Task: estimate the r2SCAN+rVV10 result for AlSbO3S (C2).
Answer: magnetic moment per atom 0.00 μ_B/atom

Task: estimate the r2SCAN+rVV10 result for monoclinic cadmium zinc iron sulfide Cd₂Zn₅Fe₂S₁₀ (P2₁, no. 4).
Answer: magnetic moment per atom 0.00 μ_B/atom

Task: estimate the r2SCAN result for Sr2Sc2O5 (Immm).
Answer: magnetic moment per atom 0.00 μ_B/atom

Q: What does r2SCAN+rVV10 give for triclinic silver gold bismuth oxide AgAu₂BiO (P1̄, no. 2)?
A: The magnetic moment per atom is 0.00 μ_B/atom.

Q: What does HSE06 give for monoclinic cesium scandium sulfide CsScS₂ (C2/c, no. 15)?
A: The magnetic moment per atom is 0.00 μ_B/atom.

Task: estimate the r2SCAN result for hexagonal cobalt gallium arsenide Co₂GaAs (P6̄m2, no. 187).
Answer: magnetic moment per atom 0.00 μ_B/atom

Task: estimate the r2SCAN result for hexagonal Sc₃AlC₂OF₂ (P6₃mc, no. 186).
Answer: magnetic moment per atom 0.00 μ_B/atom

Q: What does r2SCAN give for tetragonal lanthanum niobium germanide La₃Nb₂Ge₂ (P4/mmm, no. 123)?
A: The magnetic moment per atom is 0.00 μ_B/atom.

Task: estimate the r2SCAN+rVV10 result for orthorhombic scandium tin oxide Sc₂SnO₅ (Cmc2₁, no. 36).
Answer: magnetic moment per atom 0.00 μ_B/atom

Q: What does r2SCAN+U give for tetragonal nickel vanadium oxide Ni₂VO₄ (I4₁/amd, no. 141)?
A: The magnetic moment per atom is 0.43 μ_B/atom.

Q: What does r2SCAN give for tetragonal manganese titanium nitride MnTiN (P4/nmm, no. 129)?
A: The magnetic moment per atom is 0.00 μ_B/atom.

Task: estimate the r2SCAN result for monoclinic scandium niobium nitride Sc₃NbN₄ (P2/c, no. 13).
Answer: magnetic moment per atom 0.00 μ_B/atom

Q: What does r2SCAN+rVV10 give for triclinic palladium tin sulfide Pd₂SnS₁₂ (P1, no. 1)?
A: The magnetic moment per atom is 0.00 μ_B/atom.

Q: What does r2SCAN give for rhombohedral Tc₇SiO₂₄ (R3̄, no. 148)?
A: The magnetic moment per atom is 0.00 μ_B/atom.

Task: estimate the r2SCAN result for SrPbHf2O6 (Pmn21).
Answer: magnetic moment per atom 0.00 μ_B/atom

Q: What does r2SCAN+U give for orthorhombic magnesium chromium fluoride MgCrF₇ (Imma, no. 74) (remark: the magnetic order is undecided)?
A: The magnetic moment per atom is 0.11 μ_B/atom.

Q: What does r2SCAN+rVV10 give for Cr3Mn2 (I4/mmm) (remark: the magnetic order is undecided)?
A: The magnetic moment per atom is 0.72 μ_B/atom.

Task: estimate the r2SCAN result for monoclinic zirconium ruthenium oxide Zr₂RuO₆ (P2₁/c, no. 14).
Answer: magnetic moment per atom 0.00 μ_B/atom

Task: estimate the r2SCAN result for orthorhombic Cs-Zn-Bi compound CsZnBi (Cmcm, no. 63).
Answer: magnetic moment per atom 0.00 μ_B/atom

Task: estimate the r2SCAN+rVV10 result for Al2Te2S (C2).
Answer: magnetic moment per atom 0.00 μ_B/atom

Q: What does r2SCAN give for monoclinic Sr-Co-Pd compound SrCoPd (P2₁/m, no. 11) (remark: the magnetic order is undecided)?
A: The magnetic moment per atom is 0.61 μ_B/atom.

Q: What does r2SCAN give for rhombohedral indium tantalum oxide InTaO (R3̄m, no. 166)?
A: The magnetic moment per atom is 0.00 μ_B/atom.

Task: estimate the r2SCAN+U result for orthorhombic beryllium vanadium oxide Be₂VO₄ (Cmce, no. 64).
Answer: magnetic moment per atom 0.00 μ_B/atom

Task: estimate the r2SCAN result for tetragonal Ba-122 (BaFe₂As₂) (I4/mmm, no. 139).
Answer: magnetic moment per atom 0.00 μ_B/atom